Simulation summary

[rev-vdW-DF2//r2SCAN+rVV10] anatase TiO₂(101) with 5.2 HF per nm² adsorbed on the clean surface, removal of one surface atom as H2O(g), periodic surface cell, 1.16 nm² in area (remark: not checked against measurements; an upper bound): removal energy (at the easiest site found, with any ligands taken from the surface) = 1.24 eV
[rev-vdW-DF2//r2SCAN+rVV10] 4H-SiC(0001), with one H on each top Si atom, after adsorbing 6.1 HF per nm², removal of one surface atom as SiF4(g), 0.98 nm² cell (remark: not checked against measurements; a rebuilt layer, which a real surface needn't reach; an upper bound; on the hexagonally stacked one of this polytype's two terraces): removal energy (at the easiest site found, with any ligands taken from the surface) = 3.27 eV
[rev-vdW-DF2//r2SCAN+rVV10] Ir(111) surface carrying 11.8 adsorbed fluorine atoms per nm², with no termination before adsorption, removal of one surface atom as IrF4(g), periodic surface cell, 0.76 nm² in area (remark: not checked against measurements; an upper bound): removal energy (at the easiest site found, with any ligands taken from the surface) = 4.36 eV
[rev-vdW-DF2//r2SCAN+rVV10] pristine a-InGaZnO₄ after adsorption of 6.9 H/nm², removal of one surface atom as H2O(g), periodic surface cell, 1.16 nm² in area (remark: not checked against measurements; a rebuilt layer, which a real surface needn't reach; an upper bound; one patch of a glass that a learned potential made): removal energy (at the easiest site found, with any ligands taken from the surface) = 0.84 eV
[r2SCAN+rVV10] Al(110) surface carrying 26.7 adsorbed hydrogen atoms per nm², with no termination before adsorption, removal of one surface atom as Al(g), periodic surface cell, 0.90 nm² in area (remark: not checked against measurements; a rebuilt layer, which a real surface needn't reach; an upper bound): removal energy (at the easiest site found, with any ligands taken from the surface) = 3.62 eV
[rev-vdW-DF2//r2SCAN+rVV10] initially bare diamond(100), with symmetric dimers (2×1), after adsorbing 23.7 H per nm², removal of one surface atom as CH2(g), 1.01 nm² cell (remark: not checked against measurements; a rebuilt layer, which a real surface needn't reach; an upper bound; r2SCAN+rVV10's magnetism here may be an artefact): removal energy (at the easiest site found, with any ligands taken from the surface) = 4.50 eV
[rev-vdW-DF2//r2SCAN+rVV10] Cu(100) surface carrying 15.8 adsorbed bromine atoms per nm², with no termination before adsorption, removal of one surface atom as CuBr(g), periodic surface cell, 1.01 nm² in area (remark: not checked against measurements; a rebuilt layer, which a real surface needn't reach; an upper bound): removal energy (at the easiest site found, with any ligands taken from the surface) = 2.39 eV
[HSE06//r2SCAN+rVV10] monolayer H-terminated Si(110) (one H per top Si atom) after uptake of a further 1.6 H atoms per nm², removal of one surface atom as SiH4(g), periodic surface cell, 1.25 nm² in area (remark: not checked against measurements; a rebuilt layer, which a real surface needn't reach; an upper bound): removal energy (at the easiest site found, with any ligands taken from the surface) = 2.35 eV
[r2SCAN+rVV10] AlN(10-10) slab with 6.5 HF per nm² adsorbed on its originally bare surface, removal of one surface atom as AlF3(g), periodic surface cell, 0.93 nm² in area (remark: not checked against measurements; an upper bound): removal energy (at the easiest site found, with any ligands taken from the surface) = 7.86 eV
[rev-vdW-DF2//r2SCAN+rVV10] GaN(0001) with every outermost Ga singly capped (OH:H₂O = 3:1), following OH → F ligand exchange at 2.9 nm⁻², removal of one surface atom as GaF3(g), periodic surface cell, 1.05 nm² in area (remark: not checked against measurements; an upper bound; the polar slab has an unscreened field; the starting surface has a lower form): removal energy (at the easiest site found, with any ligands taken from the surface) = 6.92 eV
[RPBE//r2SCAN+rVV10] rearranged bare (010) surface of β-Ga₂O₃ after fluorine replaces 2.9 oxygen atoms per square nanometer in a ratio of 2 F to one O, removal of one surface atom as GaF3(g), periodic surface cell, 1.37 nm² in area (remark: not checked against measurements; a rebuilt layer, which a real surface needn't reach; an upper bound): removal energy (at the easiest site found, with any ligands taken from the surface) = 3.94 eV
[RPBE//r2SCAN+rVV10] initially bare Ge(100), with buckled dimers (p(2×2)), after adsorbing 4.7 HBr per nm², removal of one surface atom as GeBr4(g), 1.28 nm² cell (remark: not checked against measurements; a rebuilt layer, which a real surface needn't reach; an upper bound): removal energy (at the easiest site found, with any ligands taken from the surface) = 2.19 eV
[HSE06//r2SCAN+rVV10] initially bare amorphous HfO2, after replacing 10.0 O per nm² by 2 F each, removal of one surface atom as HfF4(g), 1.20 nm² cell (remark: not checked against measurements; a rebuilt layer, which a real surface needn't reach; an upper bound; one patch of a glass that a learned potential made; the slab may be too thin): removal energy (at the easiest site found, with any ligands taken from the surface) = 1.37 eV
[RPBE//r2SCAN+rVV10] W(110) surface carrying 10.6 adsorbed fluorine atoms per nm², with no termination before adsorption, removal of one surface atom as WF4(g), periodic surface cell, 0.85 nm² in area (remark: not checked against measurements; an upper bound): removal energy (at the easiest site found, with any ligands taken from the surface) = 4.80 eV
[HSE06//r2SCAN+rVV10] Si₀.₅Ge₀.₅(100)-(2×1), initially with one H on each dimer atom, in which 4.9 H per nm² have been swapped for Cl, removal of one surface atom as GeCl(g), periodic surface cell, 1.23 nm² in area (remark: not checked against measurements; an upper bound; one random arrangement of the alloy): removal energy (at the easiest site found, with any ligands taken from the surface) = 4.85 eV
[RPBE//r2SCAN+rVV10] originally bare TiN(100) in which 1.4 N per nm² were replaced by 2 O apiece, removal of one surface atom as NO(g), periodic surface cell, 0.71 nm² in area (remark: not checked against measurements; a rebuilt layer, which a real surface needn't reach; an upper bound): removal energy (at the easiest site found, with any ligands taken from the surface) = 6.63 eV
[rev-vdW-DF2//r2SCAN+rVV10] Cl-covered GaAs(110) at a coverage of 13.3 Cl atoms/nm², starting from the clean surface, removal of one surface atom as GaCl3(g), periodic surface cell, 1.35 nm² in area (remark: not checked against measurements; a rebuilt layer, which a real surface needn't reach; an upper bound): removal energy (at the easiest site found, with any ligands taken from the surface) = 0.97 eV
[HSE06//r2SCAN+rVV10] In₂O₃(111) (bixbyite phase, hydroxylated, 3.4 μ-OH/nm²) + 4.5 adsorbed HCl/nm², removal of one surface atom as InCl3(g), periodic surface cell, 1.78 nm² in area (remark: not checked against measurements; a rebuilt layer, which a real surface needn't reach; an upper bound): removal energy (at the easiest site found, with any ligands taken from the surface) = 2.29 eV
[rev-vdW-DF2//r2SCAN+rVV10] Ru(0001) surface carrying 23.8 adsorbed hydrogen atoms per nm², with no termination before adsorption, removal of one surface atom as RuH(g), periodic surface cell, 0.76 nm² in area (remark: not checked against measurements; an upper bound): removal energy (at the easiest site found, with any ligands taken from the surface) = 6.78 eV
[rev-vdW-DF2//r2SCAN+rVV10] Pt(110) surface carrying 13.8 adsorbed chlorine atoms per nm², with no termination before adsorption, removal of one surface atom as PtCl2(g), periodic surface cell, 0.87 nm² in area (remark: not checked against measurements; a rebuilt layer, which a real surface needn't reach; an upper bound): removal energy (at the easiest site found, with any ligands taken from the surface) = 3.38 eV